We ran RPBE on Ru (space group Fm-3m) (in biaxial tension in (100), equal strains in the plane, free along its normal) and found that its mean in-plane true stress (at 0.8% biaxial strain) is 3.50 GPa, its mean in-plane true stress (at 2% biaxial strain) is 8.41 GPa and its mean in-plane true stress (at 4% biaxial strain) is 16.1 GPa.